Calculated properties

| crystal | functional | log10 of the forward rate constant in s⁻¹ at 200 °C | log10 of the forward rate constant in s⁻¹ at 300 °C | log10 of the forward rate constant in s⁻¹ at 400 °C | log10 of the reverse reaction rate per site in s⁻¹ at unit coverages and 300 °C |
|---|---|---|---|---|---|
| CH2NH2* → CHNH2* + H* on Ru(0001) | harmonic transition-state theory on RPBE//rev-vdW-DF2 | 10.3 | 10.8 | 11.1 | 8.2 |